Computed values

- monoclinic Si4C3Sn in Cm: rev-vdW-DF2 density of states within about 0.4 eV of the Fermi level 0.164 states/eV per atom
- BaIn4 in I4/mmm: GGA-PBEsol density of states within about 0.4 eV of the Fermi level 0.312 states/eV per atom
- PbZrSe3 in Cm: DFT-LDA (remark: doubtful: the average over energy may be far from the value at the Fermi level itself, and can even change the other way) density of states within about 0.4 eV of the Fermi level 0.237 states/eV per atom
- ZrAs2 in Pnma: GGA-PBEsol density of states within about 0.4 eV of the Fermi level 0.192 states/eV per atom
- monoclinic PtNi3GeSi3 in Pm: r2SCAN meta-GGA density of states within about 0.4 eV of the Fermi level 0.285 states/eV per atom
- hexagonal NbWSe2Te2 in P-6m2: r2SCAN meta-GGA (remark: doubtful) density of states within about 0.4 eV of the Fermi level 0.476 states/eV per atom
- hexagonal TaMoS4 in P-6m2, Re-for-Mo substitution, site fraction 1/4: vdW-DF-cx density of states within about 0.4 eV of the Fermi level 0.426 states/eV per atom
- tetragonal Pd5InP in P4/mmm: r2SCAN meta-GGA density of states within about 0.4 eV of the Fermi level 0.205 states/eV per atom
- SrPt2 in Fd-3m: r2SCAN meta-GGA density of states within about 0.4 eV of the Fermi level 0.529 states/eV per atom
- tetragonal PbCaTa2O6 in I-42m, N-for-O substitution (2-fold site), dopant: N, 16.7%: r2SCAN meta-GGA density of states within about 0.4 eV of the Fermi level 0.233 states/eV per atom
- C54 titanium disilicide in Fddd, vanadium-for-Ti substitution, dopant: V, 25%: r2SCAN meta-GGA density of states within about 0.4 eV of the Fermi level 0.293 states/eV per atom
- RuPt2 in Immm, neutral Pt-on-Ru antisite, 27-atom cell: GGA-PBE density of states within about 0.4 eV of the Fermi level 1.442 states/eV per atom
- orthorhombic TiVGe4 in F222: rev-vdW-DF2 density of states within about 0.4 eV of the Fermi level 0.489 states/eV per atom
- monoclinic Ti2SiGe in P2/m, neutral Ge vacancy defect, calculated in a cell of 24 atoms: GGA-PBEsol density of states within about 0.4 eV of the Fermi level 0.744 states/eV per atom
- tetragonal PbSiGe2 in P-4m2: DFT-LDA density of states within about 0.4 eV of the Fermi level 0.130 states/eV per atom, highest zone-centre vibration of the computed cell 353.6 cm⁻¹, energy of mixing from SiGe and PbGe in the F-43m structure 71.76 meV/atom
- tetragonal LiSb in P4/mmm, neutral Sb-on-Li antisite, calculated in a cell of 32 atoms: rSCAN (remark: doubtful) density of states within about 0.4 eV of the Fermi level 0.302 states/eV per atom
- tetragonal Hf3Si2 in P4/mbm, neutral Hf vacancy defect (6-fold site), calculated in a cell of 30 atoms: r2SCAN meta-GGA density of states within about 0.4 eV of the Fermi level 0.614 states/eV per atom
- 4H-Ag in P63/mmc: GGA-PBE density of states within about 0.4 eV of the Fermi level 0.262 states/eV per atom
- tetragonal CaNiZnP2 in I-4m2: GGA-PBE density of states within about 0.4 eV of the Fermi level 0.416 states/eV per atom
- Nb3SnSe2S6, 2D sheet: GGA-PBEsol density of states within about 0.4 eV of the Fermi level 0.448 states/eV per atom
- B2CTe, sheet: GGA-PBE (remark: doubtful) density of states within about 0.4 eV of the Fermi level 0.235 states/eV per atom
- tetragonal MoW3Ge4Si4 in I4mm: GGA-PBEsol density of states within about 0.4 eV of the Fermi level 0.186 states/eV per atom
- In3Ga2 in I4/mmm: PBE+D3(BJ) (remark: doubtful) density of states within about 0.4 eV of the Fermi level 0.379 states/eV per atom
- Pd2As in P-62m: GGA-PBEsol density of states within about 0.4 eV of the Fermi level 0.516 states/eV per atom
- rhombohedral SiSn in R-3m, Al-for-Sn substitution, dopant: Al, 7.14%: r2SCAN meta-GGA density of states within about 0.4 eV of the Fermi level 0.206 states/eV per atom
- YSc2N3 in P-3m1, O substituting for N (next to 3 Sc and 3 Y), 1 in 12: vdW-DF density of states within about 0.4 eV of the Fermi level 0.089 states/eV per atom
- tetragonal Ta2VC3 in I4/mmm, Sc-for-Ta substitution, dopant: Sc, 25%: SCAN density of states within about 0.4 eV of the Fermi level 0.408 states/eV per atom
- orthorhombic TiSi (titanium monosilicide) in Cmmm, neutral Si-on-Ti antisite, calculated in a cell of 32 atoms: RPBE density of states within about 0.4 eV of the Fermi level 0.634 states/eV per atom
- C15 TiCo2, Ni-for-Co substitution, site fraction 1/16: DFT-LDA density of states within about 0.4 eV of the Fermi level 1.392 states/eV per atom
- orthorhombic PtNiSi2 in Pmn2_1, Fe-for-Pt substitution, dopant: Fe, 25%: LAK density of states within about 0.4 eV of the Fermi level 0.278 states/eV per atom
- orthorhombic Nb2MoSi6 in C222, neutral Mo vacancy defect, calculated in a cell of 36 atoms: optB88-vdW density of states within about 0.4 eV of the Fermi level 0.332 states/eV per atom
- hexagonal MoNiP in P-62m, neutral P vacancy defect (3-fold site), calculated in a cell of 27 atoms: revPBE density of states within about 0.4 eV of the Fermi level 0.648 states/eV per atom